Relaxed structures from a DFT study of the C vacancy at the Si core of the 30° Shockley partial in SiC (F-43m)

They can include metastable forms and reference structures, such as a clean host or a free molecule. Learned potentials proposed many of the starting structures, and made any amorphous part.

The defect in the dipole's cell (C287Si288), relaxed in r2SCAN:
575
Lattice="16.4965 -15.1155 0.7512 15.6266 15.1155 -0.6638 0 0 12.3218" pbc="T T T"
C 9.57 7.235 -0.274
Si 20.356 5.339 -0.166
C 20.337 7.218 -0.172
Si 11.347 7.864 -0.19
Si 22.101 7.857 -0.228
C 11.403 9.761 -0.17
C 16.866 2.187 -0.054
Si 18.63 2.82 -0.079
Si 13.321 2.878 -0.089
C 18.591 4.702 -0.123
C 13.318 4.815 -0.139
Si 15.22 5.397 -0.114
Si 16.787 7.628 -0.122
C 16.709 9.614 -0.105
Si 18.517 10.301 -0.124
Si 13.19 10.417 -0.111
C 18.549 12.207 -0.072
Si 11.682 0.323 0.042
Si 16.943 0.305 0.032
C 13.251 12.292 -0.039
Si 15.061 12.895 -0.019
C 9.984 -0.345 0.114
Si 9.992 -2.242 0.228
Si 20.632 -2.19 0.179
C 22.514 -5.334 0.318
C 24.317 -2.759 0.333
Si 8.254 -4.812 0.365
Si 24.307 -4.679 0.387
C 8.275 -2.991 0.359
C 6.464 -5.393 0.452
Si 4.693 -2.255 0.546
Si 26.144 -2.168 0.651
C 4.731 -0.352 0.656
Si 3.046 0.31 0.744
C 31.681 -0.325 0.843
Si 29.927 0.32 0.895
C 3.237 2.203 0.914
C 26.302 -0.28 0.953
Si 5.058 2.816 0.974
Si 26.525 2.898 1.137
C 5.096 4.71 1.058
C 26.547 4.769 1.169
Si 6.901 5.319 1.19
Si 8.688 7.876 1.245
Si 13.976 7.928 1.245
C 7.371 -0.5 1.257
C 8.793 2.151 1.317
C 24.754 2.35 1.258
C 10.537 4.713 1.323
Si 23.002 5.388 1.288
C 22.99 7.255 1.297
Si 10.575 2.823 1.384
Si 21.279 2.842 1.403
C 21.246 4.724 1.368
Si 17.722 5.31 1.444
Si 12.33 5.36 1.376
C 12.237 7.239 1.364
C 17.71 7.186 1.439
Si 19.456 7.838 1.385
C 19.426 9.715 1.399
C 14.069 9.79 1.426
Si 15.872 10.341 1.439
C 23.088 -0.31 1.492
C 14.195 2.207 1.475
C 19.524 2.198 1.469
Si 15.973 2.809 1.482
C 15.958 4.678 1.457
C 15.927 12.241 1.502
Si 17.712 12.878 1.494
C 12.53 -0.316 1.62
C 17.849 -0.322 1.586
Si 9.004 0.275 1.57
Si 14.285 0.317 1.583
Si 19.605 0.315 1.552
Si 24.727 0.531 1.592
C 14.403 -12.901 1.692
Si 16.186 -12.274 1.671
C 16.232 -10.383 1.731
Si 18.017 -9.757 1.743
Si 16.219 -4.718 1.739
C 16.173 -2.833 1.689
Si 12.61 -2.203 1.706
Si 17.943 -2.205 1.685
Si 12.692 -9.734 1.779
C 12.691 -7.854 1.797
C 18.029 -7.866 1.765
Si 14.465 -7.23 1.765
Si 19.816 -7.24 1.801
C 14.445 -5.345 1.753
C 19.808 -5.348 1.782
Si 10.888 -4.73 1.815
Si 21.594 -4.713 1.83
C 10.856 -2.846 1.78
C 21.555 -2.824 1.764
Si 7.357 -2.303 1.839
Si 23.332 -2.158 1.786
C 23.402 -7.886 1.921
Si 9.14 -7.245 1.897
C 9.125 -5.376 1.908
C 25.208 -5.327 1.965
Si 5.572 -4.769 2.006
C 5.586 -2.898 2.035
Si 27.011 -4.718 2.113
Si 5.796 0.268 2.112
C 27.058 -2.826 2.188
Si 28.874 -2.202 2.265
C 2.187 -0.338 2.275
Si 0.442 0.31 2.326
C 29.027 -0.313 2.416
Si 27.295 0.33 2.504
C 5.99 2.15 2.504
C 27.379 2.229 2.646
Si 25.665 5.388 2.732
Si 7.819 2.746 2.78
Si 23.894 2.949 2.827
C 7.815 4.665 2.765
C 23.883 4.801 2.817
Si 9.61 5.326 2.839
C 9.59 7.233 2.811
C 14.971 7.234 2.831
C 22.169 2.223 2.944
C 13.225 4.716 2.933
Si 15.009 5.342 2.936
Si 20.361 5.343 2.922
C 20.339 7.223 2.916
Si 16.765 7.842 2.929
Si 11.379 7.865 2.898
Si 22.103 7.865 2.856
C 11.405 9.759 2.916
Si 22.226 0.331 3.043
C 11.488 2.191 2.967
C 16.87 2.188 3.034
Si 13.272 2.828 2.99
Si 18.633 2.819 3.009
C 18.603 4.697 2.976
C 16.769 9.73 2.968
Si 13.197 10.385 2.977
Si 18.552 10.357 2.954
C 18.596 12.25 3.005
C 13.249 12.274 3.048
C 15.194 -0.317 3.129
C 20.489 -0.313 3.121
Si 11.587 0.308 3.133
Si 16.951 0.306 3.115
Si 15.053 12.89 3.061
C 17.06 -12.908 3.201
Si 18.856 -12.279 3.212
C 13.511 -2.836 3.245
Si 15.272 -2.203 3.217
C 9.793 -0.339 3.215
Si 13.531 -12.264 3.252
C 13.569 -10.374 3.303
C 18.905 -10.387 3.283
Si 20.7 -9.766 3.339
Si 15.347 -9.749 3.281
C 15.354 -7.86 3.302
Si 11.804 -7.232 3.35
Si 17.134 -7.235 3.302
C 11.785 -5.354 3.34
C 17.118 -5.347 3.288
Si 13.552 -4.72 3.293
Si 18.899 -4.721 3.305
C 18.854 -2.834 3.25
Si 9.943 -2.215 3.313
Si 20.629 -2.196 3.265
C 10.035 -7.863 3.41
C 20.715 -7.868 3.356
Si 22.508 -7.24 3.433
C 22.516 -5.331 3.399
C 24.327 -2.749 3.411
C 6.454 -5.376 3.533
Si 8.216 -4.734 3.451
Si 24.31 -4.676 3.468
C 8.178 -2.815 3.45
Si 4.764 -2.248 3.622
Si 26.174 -2.181 3.731
C 4.946 -0.354 3.713
Si 3.145 0.297 3.805
C 31.654 -0.328 3.928
C 26.42 -0.314 4.046
Si 29.906 0.319 3.987
Si 24.774 0.529 3.957
C 3.261 2.193 3.987
Si 5.074 2.806 4.047
C 5.104 4.706 4.13
Si 26.54 2.905 4.222
C 24.785 2.343 4.343
C 26.554 4.773 4.251
Si 6.906 5.318 4.266
Si 8.697 7.875 4.324
C 8.753 2.129 4.417
C 10.52 4.697 4.41
Si 23.001 5.391 4.377
C 12.297 7.226 4.436
C 22.988 7.257 4.379
Si 14.083 7.854 4.441
Si 10.555 2.8 4.472
Si 21.276 2.843 4.488
C 15.903 4.721 4.502
C 21.247 4.725 4.452
Si 12.313 5.333 4.459
Si 17.682 5.336 4.498
C 17.645 7.219 4.482
Si 19.427 7.844 4.458
C 14.1 9.741 4.5
C 19.423 9.723 4.481
Si 15.89 10.363 4.521
C 23.199 -0.274 4.597
Si 14.285 0.313 4.645
Si 19.593 0.315 4.644
C 14.186 2.201 4.551
C 19.522 2.197 4.553
Si 15.956 2.831 4.551
C 15.932 12.253 4.581
Si 17.72 12.889 4.566
C 12.534 -0.323 4.667
C 17.84 -0.321 4.672
C 14.396 -12.901 4.774
Si 16.181 -12.272 4.752
C 16.229 -10.381 4.812
Si 18.015 -9.753 4.823
C 18.029 -7.862 4.846
Si 14.466 -7.229 4.847
C 14.445 -5.344 4.836
Si 16.218 -4.718 4.821
C 10.855 -2.854 4.835
C 16.171 -2.833 4.772
C 21.572 -2.812 4.844
Si 12.609 -2.209 4.773
Si 17.94 -2.205 4.769
Si 8.929 0.263 4.822
Si 12.696 -9.732 4.861
C 12.693 -7.852 4.88
Si 19.816 -7.237 4.882
C 19.811 -5.344 4.862
Si 10.888 -4.735 4.882
Si 21.599 -4.706 4.91
Si 23.361 -2.141 4.873
C 23.408 -7.887 5
Si 9.139 -7.248 4.959
C 9.125 -5.381 4.954
C 25.21 -5.328 5.046
Si 5.569 -4.772 5.099
C 5.574 -2.904 5.149
Si 7.334 -2.297 5.101
Si 27.013 -4.721 5.199
C 27.055 -2.829 5.282
C 2.201 -0.329 5.32
Si 28.872 -2.205 5.352
Si 0.45 0.31 5.382
Si 5.72 0.289 5.367
C 29.005 -0.312 5.519
Si 27.25 0.34 5.604
C 5.957 2.176 5.604
C 7.34 -0.49 5.681
C 27.38 2.233 5.732
C 7.809 4.673 5.848
Si 25.662 5.39 5.812
Si 7.798 2.76 5.872
Si 23.901 2.906 5.895
C 23.889 4.778 5.891
Si 9.606 5.325 5.923
C 9.606 7.232 5.888
Si 22.09 7.858 5.933
C 11.501 2.189 6.046
C 22.168 2.222 6.017
C 13.223 4.716 6.02
C 18.576 4.712 6.038
Si 15.004 5.342 6.04
Si 20.345 5.343 5.995
C 14.978 7.229 6.028
C 20.317 7.222 5.989
Si 16.761 7.847 6.033
Si 11.404 7.857 5.971
C 11.418 9.751 5.991
Si 18.544 10.357 6.038
Si 22.261 0.341 6.104
C 16.855 2.203 6.108
Si 13.274 2.83 6.071
Si 18.622 2.828 6.083
C 16.766 9.733 6.057
Si 13.216 10.367 6.051
C 18.566 12.242 6.089
C 13.265 12.26 6.122
Si 15.065 12.893 6.142
C 15.175 -0.315 6.212
C 20.507 -0.31 6.183
Si 11.668 0.304 6.202
Si 16.937 0.314 6.193
C 17.063 -12.908 6.274
Si 13.53 -12.264 6.336
Si 18.861 -12.28 6.287
C 13.5 -2.832 6.327
C 18.857 -2.834 6.328
Si 15.265 -2.202 6.298
Si 20.633 -2.192 6.34
C 9.975 -0.36 6.276
C 13.569 -10.374 6.385
C 18.907 -10.388 6.358
Si 20.703 -9.77 6.415
Si 15.348 -9.749 6.362
C 15.355 -7.861 6.383
C 20.717 -7.871 6.434
Si 11.8 -7.228 6.43
Si 17.134 -7.235 6.383
C 11.776 -5.348 6.422
C 17.12 -5.347 6.369
Si 13.546 -4.717 6.375
Si 18.901 -4.72 6.385
Si 9.987 -2.25 6.389
C 10.027 -7.851 6.49
Si 22.508 -7.242 6.511
C 22.514 -5.334 6.479
Si 8.25 -4.815 6.526
Si 24.307 -4.679 6.548
C 8.272 -2.994 6.52
C 24.317 -2.759 6.494
C 6.46 -5.393 6.613
Si 4.703 -2.238 6.708
Si 26.144 -2.168 6.812
C 4.735 -0.34 6.818
Si 3.047 0.314 6.905
C 31.683 -0.325 7.004
C 26.302 -0.281 7.114
Si 29.929 0.32 7.056
C 3.237 2.207 7.075
Si 5.059 2.818 7.136
C 5.098 4.711 7.219
Si 26.526 2.897 7.298
C 26.549 4.768 7.33
C 7.369 -0.502 7.42
C 24.756 2.349 7.419
Si 6.904 5.319 7.351
Si 23.002 5.387 7.445
Si 8.698 7.876 7.398
C 8.787 2.147 7.479
Si 10.568 2.813 7.547
C 10.527 4.706 7.492
C 21.247 4.723 7.521
Si 12.316 5.338 7.547
C 12.298 7.23 7.533
C 22.988 7.255 7.453
Si 19.427 7.845 7.543
C 14.183 2.202 7.637
C 19.525 2.196 7.622
Si 15.954 2.832 7.639
Si 21.279 2.841 7.56
C 15.901 4.723 7.596
Si 17.681 5.337 7.578
C 17.645 7.22 7.576
Si 14.082 7.857 7.605
C 14.099 9.743 7.598
C 19.426 9.726 7.561
Si 15.889 10.363 7.612
C 17.848 -0.321 7.743
C 23.089 -0.31 7.652
Si 9.001 0.271 7.732
Si 14.281 0.315 7.745
Si 19.605 0.314 7.71
C 15.93 12.253 7.671
Si 17.718 12.888 7.658
Si 16.187 -12.274 7.832
C 16.172 -2.832 7.85
Si 17.943 -2.205 7.844
C 12.526 -0.32 7.781
Si 24.727 0.531 7.753
C 14.404 -12.901 7.853
C 16.232 -10.383 7.892
Si 18.018 -9.757 7.903
Si 12.693 -9.734 7.94
C 18.029 -7.866 7.926
Si 14.465 -7.229 7.927
C 14.445 -5.345 7.914
C 19.808 -5.349 7.942
Si 16.218 -4.718 7.9
C 10.854 -2.849 7.941
C 21.555 -2.825 7.925
Si 12.608 -2.205 7.867
Si 23.332 -2.158 7.946
C 12.692 -7.853 7.958
Si 19.816 -7.241 7.961
Si 10.886 -4.731 7.976
Si 21.594 -4.714 7.99
Si 7.357 -2.304 8.001
C 23.408 -7.885 8.077
Si 9.138 -7.246 8.056
C 9.123 -5.378 8.069
C 25.212 -5.327 8.122
Si 5.572 -4.767 8.169
C 5.587 -2.895 8.197
Si 27.016 -4.719 8.268
C 27.06 -2.827 8.345
Si 5.797 0.271 8.275
Si 28.879 -2.208 8.417
C 2.189 -0.332 8.438
Si 0.442 0.31 8.488
C 29.029 -0.316 8.572
Si 27.297 0.329 8.663
C 5.99 2.151 8.667
C 27.38 2.229 8.807
Si 7.819 2.746 8.943
C 7.815 4.665 8.929
Si 25.665 5.388 8.892
Si 23.894 2.949 8.986
C 23.882 4.801 8.975
Si 9.609 5.327 9.004
C 9.589 7.234 8.963
Si 11.377 7.867 9.044
Si 22.101 7.865 9.009
C 11.488 2.191 9.13
C 22.169 2.222 9.102
C 13.224 4.718 9.108
C 18.6 4.697 9.099
Si 15.007 5.343 9.146
Si 20.359 5.342 9.067
C 20.336 7.222 9.062
Si 16.763 7.843 9.139
C 16.77 9.73 9.144
C 11.405 9.762 9.068
Si 13.197 10.389 9.125
Si 18.552 10.357 9.12
Si 22.226 0.331 9.202
C 16.868 2.189 9.18
Si 13.271 2.829 9.157
Si 18.632 2.818 9.154
C 14.969 7.235 9.224
C 18.597 12.249 9.169
C 13.249 12.277 9.202
Si 15.054 12.889 9.228
C 15.193 -0.316 9.291
C 20.489 -0.314 9.279
Si 11.587 0.309 9.295
Si 16.95 0.307 9.268
C 17.06 -12.908 9.362
Si 13.531 -12.263 9.413
Si 18.856 -12.279 9.374
C 18.905 -10.387 9.445
Si 15.348 -9.749 9.442
C 17.119 -5.347 9.449
C 13.51 -2.836 9.407
C 18.854 -2.834 9.41
Si 15.271 -2.202 9.378
Si 20.629 -2.197 9.425
C 9.792 -0.339 9.377
C 13.569 -10.374 9.464
Si 20.701 -9.766 9.5
C 15.354 -7.86 9.463
C 20.716 -7.868 9.515
Si 11.803 -7.232 9.51
Si 17.134 -7.235 9.463
C 11.785 -5.354 9.502
Si 13.551 -4.719 9.455
Si 18.9 -4.721 9.465
Si 9.943 -2.215 9.474
C 10.034 -7.863 9.57
Si 22.509 -7.24 9.59
C 22.516 -5.33 9.558
Si 8.216 -4.734 9.613
Si 24.311 -4.675 9.625
C 8.178 -2.816 9.612
C 24.327 -2.748 9.569
C 6.453 -5.376 9.694
Si 4.764 -2.249 9.784
Si 26.174 -2.18 9.888
C 4.946 -0.355 9.875
Si 3.145 0.296 9.969
C 31.654 -0.329 10.093
Si 29.907 0.32 10.146
Si 24.773 0.53 10.117
C 3.26 2.192 10.149
C 26.419 -0.313 10.205
Si 5.073 2.805 10.21
C 5.103 4.705 10.292
Si 26.539 2.906 10.383
C 26.553 4.774 10.411
Si 6.903 5.318 10.427
C 24.784 2.344 10.504
Si 23 5.391 10.534
C 22.988 7.257 10.534
Si 8.688 7.877 10.477
C 8.759 2.133 10.581
Si 10.563 2.81 10.636
Si 21.275 2.843 10.645
C 10.53 4.705 10.579
C 15.953 4.682 10.642
C 21.244 4.725 10.604
Si 17.72 5.309 10.634
Si 12.327 5.359 10.631
C 12.233 7.242 10.601
C 17.702 7.184 10.624
Si 19.452 7.835 10.616
C 19.423 9.712 10.644
C 14.196 2.208 10.713
C 19.521 2.198 10.705
Si 15.972 2.812 10.71
C 14.07 9.797 10.667
Si 15.874 10.341 10.693
Si 17.715 12.879 10.731
C 12.536 -0.318 10.829
C 17.841 -0.322 10.828
C 23.198 -0.273 10.758
Si 14.288 0.317 10.808
Si 19.593 0.315 10.801
Si 13.967 7.933 10.79
C 15.93 12.24 10.75
C 14.396 -12.9 10.934
Si 16.181 -12.272 10.913
C 16.171 -2.833 10.933
Si 12.61 -2.205 10.935
Si 17.941 -2.205 10.927
C 16.23 -10.381 10.973
Si 18.016 -9.753 10.984
Si 12.696 -9.731 11.022
C 12.693 -7.851 11.041
C 18.03 -7.862 11.007
Si 14.466 -7.229 11.008
Si 19.817 -7.237 11.042
C 14.445 -5.344 10.997
C 19.812 -5.343 11.022
Si 10.888 -4.733 11.044
Si 16.218 -4.718 10.982
C 10.856 -2.851 10.996
C 21.572 -2.811 11.004
Si 23.361 -2.14 11.033
Si 8.932 0.268 10.983
Si 9.139 -7.247 11.118
C 9.126 -5.38 11.115
Si 21.6 -4.706 11.07
C 23.403 -7.886 11.156
C 25.207 -5.326 11.204
Si 5.568 -4.775 11.263
C 5.573 -2.908 11.31
Si 7.334 -2.297 11.263
Si 27.009 -4.717 11.354
C 27.053 -2.826 11.439
Si 28.867 -2.194 11.506
C 2.2 -0.336 11.483
Si 0.45 0.31 11.544
Si 5.719 0.284 11.528
C 29.002 -0.304 11.676
C 7.342 -0.49 11.841
Si 27.248 0.343 11.763
C 5.956 2.173 11.766
C 27.378 2.235 11.893
Si 7.799 2.761 12.033
C 7.806 4.673 12.009
Si 25.66 5.391 11.973
Si 23.899 2.908 12.056
C 23.886 4.779 12.052
Si 9.602 5.328 12.084
C 11.531 2.224 12.208
C 22.165 2.224 12.178
C 20.505 -0.307 12.344
Si 22.26 0.342 12.265
C 17.063 -12.909 12.436
Si 18.86 -12.281 12.448
C 15.178 -0.316 12.373
Si 13.529 -12.264 12.497
C 13.569 -10.374 12.546
C 18.906 -10.388 12.519
Si 15.347 -9.749 12.523
C 15.355 -7.861 12.543
Si 17.135 -7.235 12.544
C 17.121 -5.347 12.529
Si 13.547 -4.717 12.535
Si 18.901 -4.72 12.545
C 13.501 -2.831 12.488
C 18.857 -2.833 12.489
Si 15.266 -2.202 12.459
Si 20.702 -9.77 12.576
C 20.716 -7.871 12.595
Si 11.799 -7.228 12.591
C 11.776 -5.347 12.583
C 10.026 -7.85 12.651
Si 22.507 -7.242 12.672
